LiLaTiO4 [P4/nmm], -2.25% biaxial strain in the (001) plane, other dimensions held
functional: DFT-PBE
mean nearest-neighbour (NN) spacing: 2.017 angstrom
shortest bond length from La to its first coordination sphere: 2.375 angstrom
longest La bond length in the first coordination shell: 2.655 angstrom

monoclinic Ag2AsO3F [C2/c], uniaxially strained by -1.5% along [100]
functional: DFT-PBEsol
average volume per atom: 14.0 A^3/atom

rutile niobium dioxide [P4_2/mnm], under 6 GPa
functional: DFT-r2SCAN
relative change in volume ΔV/V_0: -2.183 %

Na2Mn2AsSb [P4mm], -2.25% biaxial strain in the (001) plane
functional: LAK
magnetization M: 0.00 μB per atom

cubic MnNi3 [Pm-3m], in the unit cell of MnPt3
functional: optB88-vdW
density of electronic states g(E) within roughly 0.2 eV on either side of the Fermi level: 1.144 states/eV per atom
mean magnitude of the group velocity on the Fermi surface: 2.652 10⁵ m/s
degree of spin polarisation around E_F: -62.77 %
maximum local spin moment: 3.888 μB
measured: unstrained MnNi3 (Cu3Au type, ordered, Pm-3m): ordered moment = 3.18 μB (for Mn, 298 K, neutron diffraction)

cubic Ti6Co7Al16 [Fm-3m]
functional: DFT-PBE
magnetization M: 0.00 μB per atom

trigonal Sc5TiN6 [P-3m1]
functional: DFT-PBEsol
formation enthalpy: -2.09 eV atom⁻¹

orthorhombic Ta3As5 [Pmmm]
functional: PET-MAD-S 1.6 (machine-learned potential)
average volume per atom: 17.1 A^3/atom